Compound & Symmetry & System & Theory & Remark & Result \\
\hline
gaseous SiPh(OMe) & - & name: methoxo(phenyl)silicon & ωB97M-V//ωB97X-D3(BJ) & - & contribution of silicon 3p atomic orbitals to the molecular orbital holding the excess electron in the relaxed anion 66 %; contribution of carbon 2p atomic orbitals to the molecular orbital holding the excess electron in the relaxed anion 26 %; contribution of oxygen 2p atomic orbitals to the molecular orbital holding the excess electron in the relaxed anion 5 %; RMS orbital radius of the additional electron in the relaxed negative ion 2.5 angstrom \\
t-ZrO2 (space group P42/nmc) co-doped with 3.12% La and 3.12% Y on cation sites plus 1.56% compensating V_O per O site & - & stress-free, one quasi-random Zr30LaYO63 cell & DFT (r2SCAN) & not checked against measurements & min(apc, bpc, cpc) 5.119 angstrom; intermediate pseudo-cubic cell parameter 5.123 angstrom; pseudocubic long-axis length 5.233 angstrom \\
zb-GaN:Zn,Hf with Zn on 12.5% and Hf on 12.5% of cation sites & - & stress-free, one quasi-random Ga36Zn6Hf6N48 cell & HSE06 on r2SCAN+rVV10 geometries & not checked against measurements & E_VBM − E_VBM(wurtzite), aligned at the anions -0.24 eV; lowest unoccupied level relative to that of the wurtzite phase, aligned at the anions -0.12 eV \\
amorphous indium gallium oxide with an atomic In:Ga ratio of 3:1 & - & metal atom (of those within 4 Å) whose 1s level changes most at interstitial H (charge +1) & r2SCAN ΔSCF & not checked against measurements; a learned potential made the glass; without the cell's charged background, about 0.2 eV higher per unit of positive charge; some sites aren't minima in HSE06; some sites include a lasting rearrangement of the glass & ΔEB(Ga 2p) relative to the Ga average in the defect-free film (mean of 4 sites where the atom is Ga) 0.20 eV; lowest shift in Ga 2p core-electron binding energy (ΔCEBE) among 4 gallium sites, measured from the gallium mean in the defect-free film -0.01 eV; maximum ΔEB(Ga 2p) over 4 Ga-occupied sites, referenced to the mean for Ga in the defect-free film 0.40 eV \\
single gas-phase pair of neutral P and S atoms & - & lowest electronic state found, spin-unrestricted & scalar-relativistic r2SCAN & - & ⟨S²⟩ at 0.125 Å 0.75; ⟨S²⟩ at 0.15 Å 0.75; ⟨S²⟩ at 0.2 Å 0.75; ⟨S²⟩ at 0.25 Å 0.75; ⟨S²⟩ at 0.3 Å 0.75; ⟨S²⟩ at 0.35 Å 0.75 \\
KRh2P2 & I4/mmm & r2SCAN structure & r2SCAN + Boltzmann transport with a constant mean free path & this method missed its lab check; so anisotropic that a polycrystal's value can lie far from the mean & apparent carrier conc. n_Hall at 295 K (from magnitude of avg. RH) 1.10 ×10²² cm⁻³; Hall mobility μH at 295 K per nanometer of mean free path 2.34 cm²/Vs \\
thermal ALD of Rh on Rh(211) from RhCp(CO)2, then HCOOH & - & doses: 10 Pa for 2 s then 100 Pa for 10 s, with 5 s purges & a mean-field microkinetic model on optB88-vdW//rev-vdW-DF2 (worse than guessing on published processes) & this model missed its lab check; every site acts as a step edge in the model; the precursor already loosens a ligand as it lands; the model has no sink for the precursor's carbon, so any that stays limits growth & ALD window start temperature (temperature scan 50 to 400 °C) 375 °C \\
low-density amorphous structure of InGaZnO4 at 5.24 grams per cubic centimetre & - & O atom (bonded to 1 Ga and 2 Zn at 1.83 to 1.96 Å), defect-free, quenched sample 8 & LAK on r2SCAN geometries & such values missed their lab check; a learned potential made the glass & ¹⁷O quadrupolar coupling constant C_Q 4.37 MHz \\
the gas-phase dissociative ionization e⁻ + BN → N + B⁺ + 2 e⁻ & - & parent molecule: boron mononitride & B2GP-PLYP-D3(BJ)//ωB97X-D3(BJ) & not checked against measurements & thermodynamic energy threshold E_thr at 0 K 12.94 eV \\
α-cristobalite SiO2(101) at a single-silanol coverage of 4.9 groups/nm² & - & etch step (*O)2(*S)SiF + HF(g) → (*O)2SiF2 + *SH (HF breaking the Si-S back bond; S in place of one of the site's O neighbours), 1.63 nm² cell & HSE06-D3(BJ)//r2SCAN+rVV10 & - & computed initial thin-slab band gap including surface states 6.44 eV; E_HOMO (slab, before reaction, vs. vacuum) -7.87 eV; position of the slab's lowest empty level prior to reaction, with the vacuum level set to zero -1.43 eV; computed thin-slab energy gap at the reaction saddle point, taking surface states into account 7.39 eV; computed E_gap (thin slab, incl. surface states, products adsorbed) 6.13 eV \\
clean copper (111) surface & - & reaction tBuCOOH → O2CtBu* + H* (by O-H scission; tBuCOOH = pivalic acid), 0.88 nm² cell, gas at 10 Pa & transition-state theory on rev-vdW-DF2//r2SCAN+rVV10 & this method missed its lab check on sticking probabilities & Arrhenius activation energy of the surface reaction starting from the adsorbed state at 250 °C 0.54 eV; decadic logarithm of the rate coefficient in s⁻¹ for reaction out of the adsorbed state at 250 °C 7.7; log kb (base 10, backward reaction, s⁻¹) at 250 °C 4.6; log10 of the fraction of impinging molecules that react at 250 °C -4.3 \\
RhCl(CO)2* + SiCl3* → Rh(CO)2* + SiCl4* on Si-terminated RhSi(011) (MnP-type, b < a < c) & - & - & rev-vdW-DF2 & this method missed its lab check; the path may rise further; only an estimate, as no saddle converged; the top lies below the separated reactants or products & Ea relative to separately adsorbed reactants 0.56 eV \\
the reaction CH3NH2* → CH3* + NH2* on Mo(111) & - & - & RPBE//rev-vdW-DF2 & not checked against measurements & ΔEr (each adsorbed species calculated separately) -0.71 eV \\
zinc-blende SiGe & F-43m & interstitial H, an ordered alloy, charge -1, atom: Ge with 4 Si at 2.42 to 2.63 Å, 4.2 Å from the defect & PBEsol ΔSCF on r2SCAN geometries & such values missed their lab check; one k-point can split like atoms by about 0.3 eV & Ge 2p core-level shift relative to the perfect crystal -0.67 eV \\
RuCl2(CO)3(a) + SiH3(a) → RuCl(CO)3(a) + SiH3Cl(a) step at the ruthenium/silicon-terminated (110) plane of RuSi with the CsCl crystal structure & - & - & RPBE//rev-vdW-DF2 & this method puts whole depositions too far uphill & ΔEr (each adsorbed species calculated separately) -0.72 eV \\
p(2×2) asymmetric-dimer reconstruction of clean Si(100) & - & Cl atom (bonded to Si of the surface; one of 3 alike) of reacted PCl3 (split into P (on Si) and 3 × Cl (on Si)), coverage 0.85 per nm² & PBEsol ΔSCF on r2SCAN+rVV10 geometries & its lab check passed, but had no case like this; other products may be lower & Cl 2p3/2 core-electron binding energy (CEBE) from the adsorbate-free substrate's vacuum level on a scale anchored to one measured line 203.96 eV \\
zinc-blende GaP & - & O incorporated on the P sublattice, net spin 0 μB at charge +1 and 1 μB at charge 0 & DD-r2SCAN & this level is far from its measurements; such values missed their lab check & emission FWHM at 0 K for electron capture in charge state +1 0.14 eV; emission FWHM at 0 K for hole capture in charge state 0 0.22 eV \\
TiN & Fm-3m & vacancy-assisted Mo migration, on Ti's site, paired with a vacancy of Ti & DFT (r2SCAN) & not checked against measurements & solute–vacancy binding energy (positive = attractive) 0.13 eV \\
wurtzite AlN & P63mc & Au on Al's site & hybrid DFT (HSE06) & spin-orbit coupling matters here, and is left out; less sure for a partly filled d or f shell; the host's gap may be too narrow & (+1/0) thermodynamic transition level above the valence band edge 1.17 eV; (+1/0) thermodynamic transition level below the conduction band edge 4.43 eV; (0/−1) thermodynamic transition level above the valence band edge 1.95 eV; (0/−1) thermodynamic transition level below the conduction band edge 3.65 eV; (−1/−2) thermodynamic transition level above the valence band edge 2.76 eV; (−1/−2) thermodynamic transition level below the conduction band edge 2.84 eV \\
free-standing 2H-WSe2 monolayer with Hf at the Se site & - & - & r2SCAN+rVV10 & such values missed their lab check & (+1/0) thermodynamic transition level above the valence band edge 0.02 eV; (+1/0) thermodynamic transition level below the conduction band edge 1.68 eV; ε(+1/0) vs. vacuum -5.32 eV \\
3C-SiC (F-43m) containing 1.8×10²¹ cm⁻³ of substitutional Ga_Si (3.7% of the Si sublattice) & - & periodic array of neutral dopants, at the undoped r2SCAN lattice, no spin-orbit coupling & LAK on r2SCAN geometries & the same calculation in HSE06 missed its lab check & computed shift in bandgap energy from the undoped to the doped crystal (host-like band edges) -0.102 eV \\
(112) facet of tetragonal WSi2, Si-terminated, with adsorbed SiCl & - & 1.24 nm² cell & optB88-vdW//rev-vdW-DF2 & not checked against measurements; the surface itself rearranges & ΔEf per adsorbate at θ = 6.4 nm⁻² (ref. SiH4(g), HCl(g), H2(g)) -1.18 eV; ΔEf per adsorbate at θ = 10.5 nm⁻² (ref. SiH4(g), HCl(g), H2(g)) -0.92 eV \\
[VO(OH)(H2O)4]²⁺ dissolved in water & - & octahedral, singlet & B3LYP-D4/C-PCM with no outer waters & - & r(O–H) for the most positive H 0.973 angstrom; zero-point energy correction 310.4 kJ/mol; co-ordination number of the vanadium centre 6 \\
aqueous half-reaction [RuO2F(OH)2]⁻ + H2O + 2 H⁺ + 2 e⁻ ⇌ [RuF(OH)4(H2O)]⁻ & - & - & r2SCAN-D4/SMD//B3LYP-D4 with 12 explicit outer waters & the method's mean absolute error on like measurements is 0.30 V; a closed shell was kept, though an open one is lower; a structure keeps a stray imaginary mode & standard electrode potential relative to the standard hydrogen electrode (SHE) 0.90 V \\
face-centered cubic Ir & - & Ru–vacancy pair, in the lowest form on its migration path & DFT (r2SCAN) & a rival form or path lies close; the same calculation in PBEsol missed its lab check & lowest principal value of the force dipole tensor (positive when it dilates the crystal) -14.5 eV; intermediate principal elastic dipole component (sign convention: positive = expansive) -14.5 eV; largest eigenvalue of the defect force-dipole tensor (positive when the defect expands the lattice) -14.4 eV \\
vapor-phase Hf(OH)2 splitting into neutral Hf(OH) and OH fragments & - & - & ωB97M-V//ωB97X-D3(BJ) & not checked against measurements & dissociation energy at 0 K 5.61 eV \\
amorphous indium zinc oxide with an atomic In:Zn ratio of 1:5 & - & O atom (bonded to 1 In and 3 Zn at 1.94 to 2.21 Å), defect-free, quenched sample 1 & DFT (r2SCAN) & such values missed their lab check; a learned potential made the glass & ¹⁷O quadrupolar coupling constant C_Q -2.33 MHz; EFG asymmetry parameter η 0.07 \\
the gas-phase oxidative addition Ni(CO)3 + HI → NiHI(CO)3 & - & - & PBE0-D3(BJ)//ωB97X-D3(BJ) & the same calculation in ωB97M-V missed its lab check on transition metals' reaction enthalpies; the path may end in a higher isomer of the product & ΔH_rxn at 298 K -21.0 kJ/mol \\
single gas-phase pair of neutral K and Hf atoms & - & lowest electronic state found, head-on collision, by centre-of-mass energy & scalar-relativistic LDA & not checked against measurements; lacks spin-orbit coupling, which matters here & classical turning point at 1 eV 2.201 angstrom; classical turning point at 3 eV 1.953 angstrom; classical turning point at 10 eV 1.658 angstrom; classical turning point at 30 eV 1.381 angstrom; classical turning point at 100 eV 1.078 angstrom \\
the gas-phase reaction BCl3(OMe2) → BCl3 + Me2O & - & - & PBE0-D3(BJ) & - & B-O bond length to the leaving ligand in the reactant 1.615 angstrom; Σ(Wiberg-Mayer bond orders) to the leaving ligand 0.59; relaxed force constant of the bond that breaks 122 N/m; net Bader charge on the leaving group in the reactant 0.04 e; electronic dissociation energy to unrelaxed fragments 165 kJ/mol \\
CuAl2 & I4/mcm & interstitial Al & DFT (PBEsol) & not checked against measurements; its lowest form is Al on Cu's site plus Cu interstitial & defect formation energy (effective), E_f^eff, for the on-stoichiometry crystal at 300 °C 1.55 eV; complex binding energy (Al on Cu's site and Cu interstitial, isolated defects minus complex) 0.34 eV \\
W & Im-3m & interstitial hydrogen atom at the 1/2⟨111⟩ edge dislocation, Burgers vector 1/2⟨111⟩, line along ⟨112⟩, glide plane (110), one defect per 7.7 Å of line & DFT (PBEsol) & - & nearest-neighbor distance of H in the bulk 1.83 angstrom; Löwdin partial charge of H in bulk material -0.12 e \\